Within HSE06, the F interstitial (F$_{\mathrm{i}}$) in amorphous SiO$_2$ (site-averaged, E$_F$ − E$_{VBM}$ = 0, F$_2$ molecules as the reservoir) (remark: this method failed its lab check; a learned potential made the glass; HSE06 spreads holes too much in silica) is found to have a defect formation enthalpy in charge state -1 of 2.35 eV.

C at the Hf position (C$_{\mathrm{Hf}}$) in amorphous HfO$_2$ (averaged over sites, E$_F$ = E$_{VBM}$, μ$_C$ from graphite, μ_Hf from hcp Hf) was studied in r2SCAN (remark: the same calculation in HSE06 failed its lab check; a learned potential made the glass), where its defect formation enthalpy in charge state +1 equals 8.19 eV, its defect formation enthalpy in charge state 0 equals 8.60 eV, its defect formation enthalpy in charge state -1 equals 12.28 eV and its defect formation enthalpy in charge state -2 equals 14.57 eV.

Within r2SCAN, Y at the Si position (Y$_{\mathrm{Si}}$) in amorphous SiN$_{1.333}$ (site-averaged, E$_F$ at VBM, referenced to hcp Y and elemental Si) (remark: the same calculation in HSE06 failed its lab check in oxides; a learned potential made the glass) is found to have a defect formation enthalpy in charge state 0 of 1.80 eV and a defect formation enthalpy in charge state -1 of 2.14 eV.

Within r2SCAN, the Ni interstitial (Ni$_{\mathrm{i}}$) in amorphous In$_2$O$_3$ (E$_F$ = E$_{VBM}$, μ_Ni = E(fcc Ni) per atom, average over sites) (remark: the same calculation in HSE06 failed its lab check; a learned potential made the glass; only 2 of 6 sites gave a value) is found to have a defect formation enthalpy in charge state +1 of -0.99 eV.

Within r2SCAN, H at the O position (H$_{\mathrm{O}}$) in amorphous Ta$_2$O$_5$ (site-averaged, E$_F$ at the VBM, chemical potentials referenced to molecular H$_2$ and O$_2$) (remark: the same calculation in HSE06 failed its lab check; a learned potential made the glass) is found to have a defect formation enthalpy in charge state +1 of 1.68 eV, a defect formation enthalpy in charge state 0 of 5.27 eV and a defect formation enthalpy in charge state -1 of 8.92 eV.

P on Si's site in amorphous Hf2Si2O5N2 (mean over sites, Fermi level at the valence band's top, against black P and Si) was studied in r2SCAN (remark: the same calculation in HSE06 failed its lab check in oxides; a learned potential made the glass), where its defect formation enthalpy in charge state +1 equals 0.19 eV, its defect formation enthalpy in charge state 0 equals 3.23 eV and its defect formation enthalpy in charge state -1 equals 5.13 eV.

The B interstitial (B$_{\mathrm{i}}$) in amorphous Nb$_2$O$_5$ (average over sites, Fermi level at the valence band maximum, chemical potential of B set to α-rhombohedral boron) was studied in r2SCAN (remark: the same calculation in HSE06 failed its lab check; a learned potential made the glass), where its defect formation enthalpy in charge state +3 equals -9.27 eV, its defect formation enthalpy in charge state +2 equals -6.12 eV and its defect formation enthalpy in charge state +1 equals -3.20 eV.

Within r2SCAN, C on O's site in amorphous HfSiO4 (mean over sites, Fermi level at the valence band's top, against graphite and O2 molecules) (remark: the same calculation in HSE06 failed its lab check; a learned potential made the glass) is found to have a defect formation enthalpy in charge state +2 of 3.87 eV, a defect formation enthalpy in charge state +1 of 5.69 eV, a defect formation enthalpy in charge state 0 of 8.01 eV, a defect formation enthalpy in charge state -1 of 10.55 eV and a defect formation enthalpy in charge state -2 of 13.33 eV.

Within HSE06, F on O's site in amorphous Si4O5N2 (mean over sites, Fermi level at the valence band's top, against F2 molecules and O2 molecules) (remark: this method failed its lab check in oxides; a learned potential made the glass; HSE06 spreads holes too much in silica; the carrier often lies away from the defect) is found to have a defect formation enthalpy in charge state 0 of 1.97 eV and a defect formation enthalpy in charge state -1 of 5.65 eV.

Within r2SCAN, Ca at the Zn position (Ca$_{\mathrm{Zn}}$) in amorphous InGaZnO$_4$ (site-mean value, Fermi energy at the valence band edge, chemical potentials from face-centered cubic calcium and hexagonal close-packed zinc) (remark: the same calculation in HSE06 failed its lab check; a learned potential made the glass) is found to have a defect formation enthalpy in charge state +1 of -2.93 eV and a defect formation enthalpy in charge state 0 of -2.97 eV.